TlAlW2O8 (P-3m1)
functional: AM05
remark: doubtful
hole mass (harmonic mean over directions): 2.224 m_e